Computed values

fifth transition state in the aqueous cleavage of the Si-O bond of SiF3-OGe(OH)3 (a cluster model of SiGe's oxide) by water (helped by H3PO4), 3 further explicit waters, etchant at 1 mol/L, associative path; at this point: H transfer by ωB97M-V/SMD//B3LYP-D4 → Si-O Wiberg bond order (bond to the leaving group) 0.47, IAO partial charge of the central Si 2.03 e, leaving O atom charge (IAO) -0.85 e
intermediate in the aqueous cleavage of the Si-O bond of SiH(SiH3)2-OH (a cluster model of silicon) by F⁻, 3 further explicit waters, etchant at 1 mol/L, associative path; at this point: adduct by ωB97M-V/SMD//B3LYP-D4 → Si-O Wiberg bond order (bond to the leaving group) 0.45, IAO partial charge of the central Si 0.78 e, leaving O atom charge (IAO) -0.87 e, Wiberg index of the Si–F bond just formed 0.40
second intermediate in the aqueous cleavage of the Si-O bond of Si(OH)2F-OSi(OH)3 (a cluster model of SiO2) by water (helped by H2SO4), 3 further explicit waters, etchant at 1 mol/L, its parts already together, associative path; at this point: adduct by ωB97M-V/SMD//B3LYP-D4 → Si-O Wiberg bond order (bond to the leaving group) 0.51, IAO partial charge of the central Si 1.93 e, leaving O atom charge (IAO) -1.01 e
intermediate minimum on the reaction profile for Si–O scission by H₂PO₄⁻ in the water-solvated SiO₂ model cluster Si(OH)₃-OSi(OH)₃, 3 further explicit waters, etchant at 1 mol/L, associative path; at this point: adduct by ωB97M-V/SMD//B3LYP-D4 → Si-O Wiberg bond order (bond to the leaving group) 0.64, IAO partial charge of the central Si 1.87 e, leaving O atom charge (IAO) -1.03 e
the first transition state in the aqueous cleavage of the Si-O bond of Si(OH)3-OB(OH)3⁻ (a cluster model of borosilicate glass) by F⁻, 3 further explicit waters, etchant at 1 mol/L, associative path; at this point: Si-F forms by ωB97M-V/SMD//B3LYP-D4 (remark: continuum solvation is poor at so high a charge) → Si-O Wiberg bond order (bond to the leaving group) 0.76, IAO partial charge of the central Si 1.89 e, leaving O atom charge (IAO) -0.92 e, Wiberg bond index of the forming Si–F bond 0.26
third intermediate in the aqueous cleavage of the Si-O bond of SiF2-O in the ring SiF2O(SiH2O)3 (a cluster model of SiO2) by HF2⁻, 3 further explicit waters, etchant at 1 mol/L, associative path; at this point: adduct by ωB97M-V/SMD//B3LYP-D4 → Si-O Wiberg bond order (bond to the leaving group) 0.35, IAO partial charge of the central Si 1.97 e, leaving O atom charge (IAO) -0.85 e
the second transition state in the aqueous cleavage of the Si-O bond of Si-OH at a corner of the cage Si4O6, whose other corners bear H (a cluster model of SiO2) by H3PO4, 3 further explicit waters, etchant at 1 mol/L, associative path; at this point: H transfer by ωB97M-V/SMD//B3LYP-D4 → Si-O Wiberg bond order (bond to the leaving group) 0.52, IAO partial charge of the central Si 1.87 e, leaving O atom charge (IAO) -0.76 e
second intermediate in the aqueous cleavage of the Si-O bond of Si(OH)2-O in the ring Si(OH)2O(SiH2O)4 (a cluster model of SiO2) by HF2⁻, 3 further explicit waters, etchant at 1 mol/L, associative path; at this point: adduct by ωB97M-V/SMD//B3LYP-D4 → Si-O Wiberg bond order (bond to the leaving group) 0.35, IAO partial charge of the central Si 1.91 e, leaving O atom charge (IAO) -0.88 e, Wiberg index of the Si–F bond just formed 0.52
second transition state in the aqueous cleavage of the Si-O bond of SiH2(SiH3)-OH (a cluster model of silicon) by HF, 3 further explicit waters, etchant at 1 mol/L, associative path; at this point: 2 H transfers by ωB97M-V/SMD//B3LYP-D4 → Si-O Wiberg bond order (bond to the leaving group) 0.50, IAO partial charge of the central Si 0.91 e, leaving O atom charge (IAO) -0.90 e
the transition state in the aqueous cleavage of the Si-O bond of Si(SiH3)3-OH (a cluster model of silicon) by HF with H3O⁺, 3 further explicit waters, etchant at 1 mol/L, its parts already together, direct path with no adduct; at this point: Si-F forms, Si-O breaks and 3 H transfers by ωB97M-V/SMD//B3LYP-D4 → Si-O Wiberg bond order (bond to the leaving group) 0.53, IAO partial charge of the central Si 0.41 e, leaving O atom charge (IAO) -0.72 e, Wiberg bond index of the forming Si–F bond 0.12
the first intermediate in the aqueous cleavage of the Si-O bond of Si(OH)3-OB(OH)3⁻ (a cluster model of borosilicate glass) by F⁻, 3 further explicit waters, etchant at 1 mol/L, associative path; at this point: adduct by ωB97M-V/SMD//B3LYP-D4 (remark: continuum solvation is poor at so high a charge) → Si-O Wiberg bond order (bond to the leaving group) 0.73, IAO partial charge of the central Si 1.88 e, leaving O atom charge (IAO) -0.92 e, Wiberg index of the Si–F bond just formed 0.37
second intermediate in the aqueous cleavage of the Si-O bond of SiF3-OB(OH)3⁻ (a cluster model of borosilicate glass) by HF with H3O⁺, 3 further explicit waters, etchant at 1 mol/L, its parts already together, associative path; at this point: adduct by ωB97M-V/SMD//B3LYP-D4 → Si-O Wiberg bond order (bond to the leaving group) 0.62, IAO partial charge of the central Si 2.06 e, leaving O atom charge (IAO) -0.77 e
second transition state in the aqueous cleavage of the Si-O bond of SiH(SiH3)2-OH (a cluster model of silicon) by HF2⁻, 3 further explicit waters, etchant at 1 mol/L, associative path; at this point: Si-O breaks and 2 H transfers by ωB97M-V/SMD//B3LYP-D4 → Si-O Wiberg bond order (bond to the leaving group) 0.36, IAO partial charge of the central Si 0.74 e, leaving O atom charge (IAO) -0.79 e
the third transition state in the aqueous cleavage of the Si-O bond of Si(OH)2F-OSiH3 (a cluster model of SiO2) by acid hydrolysis with H3O⁺, 4 further explicit waters, etchant at 1 mol/L, associative path; at this point: H transfer by ωB97M-V/SMD//B3LYP-D4 → Si-O Wiberg bond order (bond to the leaving group) 0.45, IAO partial charge of the central Si 1.92 e, leaving O atom charge (IAO) -0.91 e
first transition state in the aqueous cleavage of the Si-O bond of Si(NH2)(OH)2-OSiH3 (a cluster model of silicon oxynitride) by acid hydrolysis with H3O⁺, 3 further explicit waters, etchant at 1 mol/L, associative path; at this point: Si-O forms by ωB97M-V/SMD//B3LYP-D4 → Si-O Wiberg bond order (bond to the leaving group) 0.73, IAO partial charge of the central Si 1.89 e, leaving O atom charge (IAO) -1.02 e, Wiberg bond index of the forming Si–O bond 0.20
the first transition state in the aqueous cleavage of the Si-O bond of Si(OH)2-O in the ring Si(OH)2O(SiH2O)3 (a cluster model of SiO2) by HF, 3 further explicit waters, etchant at 1 mol/L, associative path; at this point: Si-F forms and 2 H transfers by ωB97M-V/SMD//B3LYP-D4 → Si-O Wiberg bond order (bond to the leaving group) 0.62, IAO partial charge of the central Si 1.91 e, leaving O atom charge (IAO) -1.02 e, Wiberg bond index of the forming Si–F bond 0.25
first intermediate in the aqueous cleavage of the Si-O bond of Si(CH2NH2)(OH)2-OSiH3 (a cluster model of a low-k film or a silane's monolayer) by HF with H3O⁺, 3 further explicit waters, etchant at 1 mol/L, its parts already together, associative path; at this point: adduct by ωB97M-V/SMD//B3LYP-D4 → Si-O Wiberg bond order (bond to the leaving group) 0.70, IAO partial charge of the central Si 1.82 e, leaving O atom charge (IAO) -1.02 e, Wiberg index of the Si–F bond just formed 0.45
second transition state in the aqueous cleavage of the Si-O bond of SiF3-OB(OH)2 (a cluster model of borosilicate glass) by H3PO4, 3 further explicit waters, etchant at 1 mol/L, associative path; at this point: Si-O forms and H transfer by ωB97M-V/SMD//B3LYP-D4 → Si-O Wiberg bond order (bond to the leaving group) 0.63, IAO partial charge of the central Si 2.01 e, leaving O atom charge (IAO) -0.86 e, Wiberg bond index of the forming Si–O bond 0.06
intermediate of the Si(OH)₃-OSi(OH)₃ + NH₃ reaction (SiO₂ cluster model, Si–O cleavage, in water), 3 further explicit waters, etchant at 1 mol/L, associative path; at this point: adduct by ωB97M-V/SMD//B3LYP-D4 → Si-O Wiberg bond order (bond to the leaving group) 0.59, IAO partial charge of the central Si 1.86 e, leaving O atom charge (IAO) -1.04 e, Wiberg index of the Si–N bond just formed 0.41
intermediate in the aqueous cleavage of the Si-O bond of Si(OSiH3)2(NH2)-OSiH3 (a cluster model of silicon oxynitride) by water, 3 further explicit waters, in pure water, associative path; at this point: adduct by ωB97M-V/SMD//B3LYP-D4 → Si-O Wiberg bond order (bond to the leaving group) 0.64, IAO partial charge of the central Si 1.84 e, leaving O atom charge (IAO) -1.01 e
the fourth transition state in the aqueous cleavage of the Si-O bond of Si(OSiH3)2F-OSiH3 (a cluster model of SiO2) by water, 3 further explicit waters, in pure water, associative path; at this point: Si-O breaks by ωB97M-V/SMD//B3LYP-D4 → Si-O Wiberg bond order (bond to the leaving group) 0.19, IAO partial charge of the central Si 1.96 e, leaving O atom charge (IAO) -0.87 e
first transition state in the aqueous cleavage of the Si-O bond of Si(OH)2F-OSi(OH)3 (a cluster model of SiO2) by water (helped by F⁻), 3 further explicit waters, etchant at 1 mol/L, associative path; at this point: Si-O forms by ωB97M-V/SMD//B3LYP-D4 → Si-O Wiberg bond order (bond to the leaving group) 0.71, IAO partial charge of the central Si 1.95 e, leaving O atom charge (IAO) -1.03 e, Wiberg bond index of the forming Si–O bond 0.22
aqueous SiF3-OAs(OH)2, before any attack on the bond shown by the dash by ωB97M-V/SMD//B3LYP-D4 → Si-O Wiberg bond order (bond to the leaving group) 0.85, IAO partial charge of the central Si 2.10 e, leaving O atom charge (IAO) -0.98 e, E_HOMO -10.450 eV, LUMO level (possibly a diffuse orbital) 0.777 eV
third intermediate in the aqueous cleavage of the Si-O bond of Si(OSiH3)2(OH)-OSiH3 (a cluster model of SiO2) by water (helped by F⁻), 3 further explicit waters, etchant at 1 mol/L, associative path; at this point: adduct by ωB97M-V/SMD//B3LYP-D4 → Si-O Wiberg bond order (bond to the leaving group) 0.35, IAO partial charge of the central Si 1.86 e, leaving O atom charge (IAO) -0.86 e